Computed values

## gallium phosphide, Mo_Ga, charge -1, atom: P with 1 Mo at 2.34 Å and 3 Ga at 2.36 Å, 2.3 Å from the defect
r2SCAN results
Bader charge of P (ground state): -0.79 e
change in the Bader charge of P (from the perfect crystal): 0.01 e

## indium phosphide, (V_P–Sn_In) defect complex, in the q = +2 charge state
r2SCAN results
Bader charge of P (mean over 3 atoms 3.2 Å from the defect's centre): -0.83 e
Bader charge of In (mean over 3 atoms 3.4 Å from the defect's centre): 0.75 e
Bader charge of P (mean over 2 atoms 4.3 Å from the defect's centre): -0.80 e
Bader charge of In (mean over 6 atoms 4.4 Å from the defect's centre): 0.83 e
Bader charge of P (mean over 3 atoms 5.1 Å from the defect's centre): -0.80 e

## AuAl2 (Fm-3m), P trapped at a vacancy of Au, P next to 8 Al
r2SCAN results
Bader charge of P: -2.44 e
Bader volume of P: 31.5 Å³

## MoN (Pnma), interstitial P, another low site, P takes a site of N and pushes that atom out, P next to 6 Mo and 7 N, host N displaced off the lattice sites, 0.07 Å from the nearest ideal N site
r2SCAN results
Bader charge of P: -0.91 e
Bader volume of P: 13.4 Å³

## cobalt monosilicide (P2_13, #198), P at a vacancy trap on the Si sublattice, P coordinated by 7 Co and 6 Si
r2SCAN results
Bader charge of P: -0.34 e
Bader volume of P: 12.1 Å³